Calculated properties

Compound; Space group; Case; Functional; Remark; Result
Ga3AlP4; P-43m; Ir on Ga's site, an ordered alloy; r²SCAN with HSE06 band edges; "spin-orbit coupling matters here, and is left out; less sure for a partly filled d or f shell; a charge may not be stable; a lower state may be missing"; "transition level above valence band (+2/+1) 0.27 eV; transition level below conduction band (+2/+1) 2.02 eV"
monoclinic Ga2O3; -; titanium–aluminum complex (Ti_Ga–Al_Ga), charge 0, spin 1/2, on the Ga site with 6 O at a mean 2.00 Å and the Ga site with 6 O at a mean 2.00 Å, about C1 symmetry, nucleus: Al with 6 O at 1.87 to 2.00 Å, part of the defect, 3.04 Å from the atom with the most spin; HSE06; "rough, as it's sensitive to the k-mesh; the isotropic part lacks core polarization"; "principal ²⁷Al hyperfine value (smallest in size) 22.5 MHz; principal ²⁷Al hyperfine value (middle in size) 22.8 MHz; principal ²⁷Al hyperfine value (largest in size) 25.8 MHz"
C-type Y2O3; -; vacancy-assisted diffusion of substitutional carbon on oxygen sites, path: the lowest for long-range travel, charge -2; r2SCAN; "a rival form or path lies close; a doubtful electronic state; not checked against measurements"; "lowest principal value of the saddle's elastic dipole less the ground state's orientation average (positive if it expands the crystal) -1.2 eV; middle principal value of the saddle's elastic dipole less the ground state's orientation average (positive if it expands the crystal) 3.1 eV; highest principal value of the saddle's elastic dipole less the ground state's orientation average (positive if it expands the crystal) 13.1 eV"
SiO2(101) (α-cristobalite, 4.9 single silanols/nm²); -; "band of the Si-O stretch of OH bonded to Si (mixed with the motion of the slab's own bonds; bend of OH bonded to Si; the higher in wavenumber of 2 such; 4 modes per cell) at the reacting site before the step Ga-O-H* + HfCl4 → Ga-O-HfCl3* + HCl (earlier: GaMe3 binds at O-H and loses Me as CH4, then H2O replaces the grafted group's Me with OH, releasing CH4 (twice)), in-plane cell area of 1.6 nm²"; r²SCAN+rVV10; -; "mean length of the stretching bonds 1.622 Å; Cartesian force constant between the bond's two atoms (along the bond) 27.6 eV/Å²; share of the named motion in the band 59 %"
ZnEt2 adsorbed on bare Ge(111), with adatoms and rest atoms (2×2); -; coverage 0.60 per nm², reacted: split into ZnC2H5 (on Ge) and C2H5 (on Ge), 1 Zn-C bond opened; r²SCAN+rVV10; "this method missed its lab check; other products may be lower"; reactive adsorption energy from the gas (negative if exothermic) -2.05 eV
an extra Ru atom in amorphous ZrSiO4; -; charge +3, Fermi level at mid-gap, mean over cells' lowest sites; r2SCAN; "not checked against measurements; a learned potential made the glass"; "solution energy (against bulk Ru) 3.19 eV; solution energy (against a free Ru atom) -3.08 eV"
monoclinic ZrO2; P21/c; N on O's site next to Nb on Zr's site, charge -1, spin 1/2, on the O site with 4 Zr at a mean 2.21 Å, about C1 symmetry, nucleus: Nb with 6 O at 2.03 to 2.28 Å and 1 N at 2.04 Å, part of the defect and with the most spin; PBEsol on HSE06 geometries; "transition-metal guests' couplings missed their lab check; the orbital term is left out, and may be large"; axial ⁹³Nb hyperfine coupling b (A∥ = a + 2b) -77.2 MHz
gas-phase ion-pair formation e⁻ + Pd(NH2)(hfac) → Pd(hfac)⁺ + NH2⁻ + e⁻; -; hfac: hexafluoroacetylacetonato; B2GP-PLYP-D3(BJ)//ωB97X-D3(BJ); not checked against measurements; thermochemical threshold energy at 0 K 10.27 eV
β-Si3N4(0001) slab terminated by 6.0 OH and 6.0 NH per square nanometer of surface; -; "surface O atom (bonded to Si, and to Al of the adsorbate; accepting 2 H bonds from N; 0.1 Å below the adsorbate-free surface's top heavy atom) beside intact adsorbed AlCl3, θ = 0.67 nm⁻²"; HSE06 ΔSCF on r²SCAN+rVV10 geometries; "its lab check passed, but had no case like this; the surface is metastable, as it has a lower form; a bond of the surface opens"; core-level O 1s binding energy (from the vacuum level of the adsorbate-free surface, calibrated to one measured line) 536.83 eV
the aqueous conversion of [Pb(C2H3O2)(OH)(H2O)] (roughly seesaw, singlet, ligand bound by 2 carboxyl O) to [Pb(C2H3O2)(OH)(H2O)2] (square pyramidal, singlet, ligand bound by 2 carboxyl O); -; "balanced by liquid water; ligand, in any protonation state: acetate"; PBE0-D3(BJ)/SMD//B3LYP-D4 with no outer waters; not checked against measurements; standard Gibbs energy change at 25 °C 9.8 kJ/mol
the reactant complex of the gas-phase protolysis Ni(acac)2 + HCOOH → Ni(HCOO)(acac) + Hacac; -; "triplet; Hacac: acetylacetone (enol), acac: acetylacetonate"; ωB97X-V; -; "total Hirshfeld charge on the first reactant's atoms -0.03 e; net spin population on the first reactant's atoms 1.97"
encounter complex of Rh(CH2CHCH2)(CO) and HBr en route to the oxidative-addition product RhH(CH2CHCH2)Br(CO) in the gas phase; -; singlet state; PW6B95-D3(BJ)//ωB97X-D3(BJ); not checked against measurements; enthalpy at 298 K relative to the separated reactants -60.8 kJ/mol
C; Fd-3m, cubic; substitutional zirconium impurity (Zr_C), charge +1, spin 1/2, about Cs symmetry, nucleus: C with 4 C at 1.51 to 1.55 Å, 2.21 Å from the atom with the most spin, mean of 2 alike; r²SCAN on HSE06 geometries; in a test radical the isotropic part was over 25% off the all-electron value; "isotropic ¹³C hyperfine coupling a 25.2 MHz; axial ¹³C hyperfine coupling b (A∥ = a + 2b) 4.52 MHz"
Rh segregant at the Σ3 (111)[1-10] STGB in bcc Mo; -; solute coverage of one atom per 0.69 nm²; r2SCAN; this method missed its lab check; segregation energy from a substitutional site in bulk Mo (negative if bound) (most stable site) -1.39 eV
AlSb (F-43m) with Ge on 3.12% of the Sb sites (5.4×10²⁰ cm⁻³); -; periodic array of neutral dopants, at the undoped r2SCAN+rVV10 lattice; r2SCAN; not checked against measurements; change from spin-orbit coupling in the Fermi level's depth in the band (undoped host with as many holes in rigid bands) 0.132 eV
polar orthorhombic (Pca21) HfO2 with S on 6.25% of the anion sites; -; Pbcm-mediated uniform switching, O displaced through the metal planes, Hf32O60S4 supercell, no external stress; PBEsol; not checked against measurements; "switching barrier 91.9 meV per formula unit; energy of the reversed state relative to the start, with the dopants left in place -0.2 meV per formula unit; spontaneous polarization (half the charge switched along c) 55.3 μC/cm²"
NaCl-type AlN with 25% Mg and 12.5% V substitution on the cation sublattice; -; stress-free, Al30Mg12V6N48 SQS supercell, one configuration; r²SCAN+rVV10; not checked against measurements; lattice constant a 4.120 Å
amorphous gallium-zinc oxide (1:5 Ga:Zn); -; O atom (bonded to 5 Zn at 1.96 to 2.37 Å), quenched, defect-free, sample ID 6; HSE06 on r²SCAN geometries; "such values missed their lab check; a learned potential made the glass"; quadrupole coupling C_Q of ¹⁷O -2.70 MHz
Zn2SnO4 (P4122) with 25% of the Sn sites occupied by Ti (3.1×10²¹ cm⁻³); -; periodic charge-neutral doping, pristine r2SCAN lattice constants, SOC not included; HSE06 on r²SCAN geometries; not checked against measurements; "number of free carriers per dopant in the host's bands 0.00; calculated band gap of the undoped host 3.228 eV"
HfO2 (hafnium oxide); -; hafnium recoil atom, monoclinic baddeleyite, a < b < c, β = 99°, 7-fold coordinated by O, 192-atom cell at 0 K, recoil about 3° off [010] and 38° from the nearest bond direction, path passing 1.3 Å from the O atom 1.6 Å ahead; r²SCAN molecular dynamics; "this method missed its lab check in oxides; from the kinematics of one head-on collision with a free atom"; "minimum H ion energy to give the threshold recoil (for any lasting damage) 1840 eV; minimum He ion energy to give the threshold recoil (for any lasting damage) 478 eV; minimum B ion energy to give the threshold recoil (for any lasting damage) 190 eV; minimum F ion energy to give the threshold recoil (for any lasting damage) 118 eV; minimum Ar ion energy to give the threshold recoil (for any lasting damage) 68.6 eV; minimum As ion energy to give the threshold recoil (for any lasting damage) 49.2 eV"
A-type La2O3; -; vacancy–zirconium complex (Va_O–Zr_La), charge 0, spin 1/2, on the O site with 4 La at a mean 2.39 Å, about Cs symmetry, nucleus: La with 7 O at 2.37 to 2.88 Å, 3.62 Å from the atom with the most spin, mean of 2 alike; r²SCAN on HSE06 geometries; this charge is never the stable one; net spin on the atom (in its Voronoi cell) 0.043 electrons
Ni atom dissolved interstitially in amorphous Al3O3N; -; q = 0, mean over supercells; r2SCAN; "not checked against measurements; a learned potential made the glass; a lower path may be missing"; barrier to migrate 10 Å from its lowest site 2.22 eV
reaction HCOOH* → HCO* + OH* on Ru(0001) precovered with 1.3 dmpd per nm²; -; 1.59 nm² cell, dmpd: 2,4-dimethylpentadienyl; RPBE//rev-vdW-DF2; "not checked against measurements; an adsorbed state may be short-lived"; reaction energy (each species adsorbed separately) -0.17 eV
the reactant complex of the gas-phase ligand exchange Ti(C2H5)2F2 + Zn(C2H5)2 → Ti(C2H5)3F + Zn(C2H5)F; -; singlet; ωB97X-D3(BJ); -; "entropy at 298 K and 1 bar relative to the separated reactants -177.2 J/(mol K); total Hirshfeld charge on the first reactant's atoms -0.01 e"
3R-MoS2; R3m, rhombohedral; interstitial gold (Au_i); DD-RSH-CAM; "a lower state may be missing; spin-orbit coupling matters here, and is left out; a less sure level; may be too deep; less sure for a partly filled d or f shell; this method missed its lab check"; "transition level above valence band (+1/0) 1.11 eV; transition level below conduction band (+1/0) 0.21 eV"
the aqueous cleavage of the Mo-O bond of MoO2(OH)-OMoO2OH (a cluster model of MoO3) by NH2OH (by its O); -; 3 further explicit waters, etchant at 1 mol/L, a path on which the metal first binds the new group; LC-ωPBE-D3(BJ)/SMD//B3LYP-D4; "this method missed its lab check; the change with temperature is unreliable; the metal has fewer neighbors than in many solids, so may react far more easily than its film; the metal may hold too few waters; ωB97M-V's barriers on metals are below measured ones; forms with a further bridge, which can be much lower, were left out"; log10 of the Eyring rate per bond in s⁻¹ (80 °C, 1 mol/L of etchant) 7.5
HfN (hafnium nitride); Fm-3m, cubic; freestanding 1.69 nm (111) film, thickness 13 atomic layers, two Hf-terminated surfaces, T = 300 K, I ∥ [1-21]; r2SCAN; "not checked against measurements; magnetic here, unlike the bulk, perhaps spuriously; functionals differ widely on its moments"; "ballistic conductance per width 13.5 G₀/nm; ballistic conductance per cross-sectional area 0.617 ×10¹⁵ S/m²; ratio to the bulk's ballistic conductance per area 0.533; ratio to the bulk's conductivity (at the same constant relaxation time) 0.286; share of the ballistic conductance in the majority spin channel 45 %"
ordered Hf0.5Zr0.5O2; Pc, monoclinic; substitutional tantalum impurity at the hafnium site (Ta_Hf), net spin moment: 2 μB for charge -1, 1 μB for charge -2; HSE06; one charge is never the lowest (negative U); "transition level above valence band (-1/-2) 5.24 eV; transition level below conduction band (-1/-2) 0.37 eV"
Zn atom dissolved interstitially in amorphous GeO2; -; q = +1 e, Fermi level in mid-gap, arithmetic mean over the global-minimum sites of the cells; PBEsol on r²SCAN geometries; "not checked against measurements; a learned potential made the glass; charge or spin leaves the guest in some cells"; "solution energy (against bulk Zn) -0.08 eV; solution energy (against a free Zn atom) -1.66 eV"
HfSiO4 glass; -; reaction Hf-O + HBr → Hf-Br + H-O of one molecule with one Hf-O bond, one typical site with d(Hf–O) = 2.11 Å, CN(attacked Hf) = 6 O, CN(leaving O) = 1 Si + 2 Hf, angles at O = 92° and 135° to this bond; rev-vdW-DF2 on r²SCAN+rVV10 geometries; "not checked against measurements; a learned potential made the glass; the search is unsure in glasses with a metal"; energy of the molecule beside the bond before it reacts (relative to the free gas and the empty glass) 1.60 eV
wurtzite AlN; -; hydrogen–calcium complex (H_i–Ca_Al), net spin moment: 1 μB for charge -1, 0 μB for charge -2; DD-r²SCAN; "one charge is never the lowest (negative U); the pair isn't bound at some charges; such values missed their lab check"; "emission width at 0 K (electron capture at charge -1) 0.76 eV; emission width at 0 K (hole capture at charge -2) 0.62 eV"
NbAl3 intermetallic; I4/mmm, tetragonal; copper diffusing by the vacancy mechanism, substituting for Al, as a complex with a vacant Al site; r2SCAN; -; "Bader charge of Cu (in the lowest state) -1.00 e; magnetic moment of Cu (in the lowest state) 0 μB; relaxation volume (in the lowest state) -4.5 Å³; shortest Cu-Al distance (in the lowest state) 2.63 Å; shortest Cu-Nb distance (in the lowest state) 2.91 Å"